Simulation summary

[r2SCAN] tetragonal TiMnCu₄In₂ (No. 123), substitutional hafnium on the titanium site, 1/4 substitution: substitution energy = -0.1 eV
[BEEF-vdW] orthorhombic RhPt₂ZnO₆ (No. 65): density of states within about 0.4 eV of the Fermi level = 0.276 states/eV per atom, spin polarisation near the Fermi level = -28.44 %
[r2SCAN] Pb7Sn2 (P-31m): theoretical band gap = 0.0 eV
[GW (G0W0 from HSE06)] monoclinic Mg₂Cd₂S₂TeSe (No. 6): theoretical band gap = 2.8 eV
[PBEsol] tetragonal Ag₅Cu₃ (No. 107), (100) slab, 3.9 Å thin film: surface energy = 1.3 J/m²
[HISS] tetragonal MgAc₂O₄ (No. 139), (100) slab, 5.9 Å thin film: theoretical band gap = 2.9 eV
[PET-OMAD-S (machine-learned potential)] tetragonal Na₂CdSiS₄ (No. 121): bulk modulus = 32 GPa
[r2SCAN+rVV10+SOC] cubic PbF₃ (No. 225): formation energy = -2.2 eV per atom
[PET-MAD-S 1.6 (machine-learned potential)] tetragonal MgSc₅Ir₄ (No. 123): elastic constant C44 = 63.09 GPa, Poisson's ratio (Hill average) = 0.298, longitudinal speed of sound in a polycrystal = 3.902 km/s, transverse speed of sound in a polycrystal = 2.091 km/s, elastic Debye temperature = 264.3 K
[MACE-MPA-0+D3(BJ) (machine-learned potential)] tetragonal Zn₂PBr (No. 122), neutral hydrogen interstitial, pure-element reservoirs, 32-atom supercell: formation energy = 0.8 eV
[HSE06] trigonal TiIrSi (No. 157), substitutional tungsten on the titanium site, 1/9 substitution: density of states within about 0.4 eV of the Fermi level = 0.317 states/eV per atom
[vdW-DF-cx] triclinic Zr₄Cd₂O (No. 2): density of states within about 0.4 eV of the Fermi level = 0.825 states/eV per atom
[HISS] tetragonal SrPdZnGa₂ (No. 119), (100) slab, 4.4 Å thin film: density of states within about 0.2 eV of the Fermi level = 0.465 states/eV per atom
[r2SCAN+SOC] Mg2HfGa5 (I4/mmm): theoretical band gap = 0.0 eV
[MS0] Sr₃Rh₄Zn₂, (001) thin film, thickness ≈ 8 Å, indices referred to the ordered cell, Ir substituted for the outermost Rh: net magnetic moment = 0.2 μB per atom
[PBEsol] tetragonal Sn₂HgS₃ (No. 139), (100) slab, 5.9 Å thin film: surface energy = 0.5 J/m²